HISS gives AuSn$_5$P$_4$(1 1 0) (space group I4/mmm, no. 139) (thickness t = 11.1 Å) a work function of 4.64 eV.
HISS gives a neutral missing Pt atom (VPt) (site 1 of 4) in TaPt$_9$Ga$_2$ (space group P4/mmm, no. 123) (supercell size: 24 atoms) a density of states within about 0.4 eV of the Fermi energy of 0.327 states/eV per atom.
r2SCAN+rVV10 predicts that Pb substituting for Cu (PbCu) in CuH$_6$N$_2$Br (space group C2/c, no. 15) (1 out of 4) has a substitution energy of 0.69 eV.
r2SCAN+rVV10 predicts that a nanosheet of MnGeTe$_3$ (space group R$\bar{3}$, no. 148) (1 monolayer) has a density of states within about 0.2 eV of the Fermi energy of 0.504 states/eV per atom, a spin polarisation in the vicinity of the Fermi level of 99.65 % and a largest local magnetic moment (spin contribution) of 4.232 μ_B.
r2SCAN gives Ca substituting for Rb (CaRb) in Rb$_2$LiInF$_6$ (space group Fm$\bar{3}$m, no. 225) (1 out of 8) (remark: doubtful: the result may have an error that comes from the set-up or the analysis) an average bond length at the dopant site (12 nearest neighbors) of 2.749 angstrom.
HSE06 predicts that Ga substituting for Cd (GaCd) in CdHg$_2$ZnTe$_4$ (space group P$\bar{4}$m2, no. 115) (1 out of 4) has a calculated max. energy gap near E$_F$ of 0.541 eV and a calculated energy of the lowest unoccupied state relative to the highest occupied state of 0.000 eV.
PBEsol gives V substituting for Co in Heusler TiCo2Al (space group Fm-3m) (1 in 16) a density of states within about 0.4 eV of the Fermi energy of 0.668 states/eV per atom, a spin polarisation in the vicinity of the Fermi level of 12.35 %, a net μ$_{spin}$ per cell of 9.418 μ_B and a largest local magnetic moment (spin contribution) of 1.675 μ_B.
HSE06 predicts that Hf$_3$BSe$_3$(0 1 0) (space group P2$_1$/m, no. 11) (thickness t = 3.6 Å) (remark: doubtful: it includes the strain energy of another functional's geometry) has a surface energy γ of 1.26 J/m2.
HSE06 gives Pt substituting for Ni (PtNi) in nickel cobalt oxide (space group I4$_1$/amd, no. 141) (1 out of 4) a net μ$_{spin}$ per cell of 8 μ_B, a largest local magnetic moment (spin contribution) of 1.745 μ_B and a density of states within about 0.4 eV of the Fermi energy of 0.001 states/eV per atom.
MS1 predicts that HfGe$_2$Si$_3$N$_8$ (space group C2/m, no. 12) has a calculated max. energy gap near E$_F$ of 1.740 eV and a calculated energy of the lowest unoccupied state relative to the highest occupied state of 1.740 eV.
PBEsol predicts that PtCo8 (space group I4/mmm) has a density of states within about 0.4 eV of the Fermi energy of 1.131 states/eV per atom, a spin polarisation in the vicinity of the Fermi level of -57.22 % and a largest local magnetic moment (spin contribution) of 1.654 μ_B.
SOGGA predicts that Mn substituting for Ti (MnTi) in titanium monosulphide (space group P$\bar{6}$m2, no. 187) (1 out of 18) (remark: doubtful: it includes the strain energy of another functional's geometry) has a substitution energy of 2.69 eV.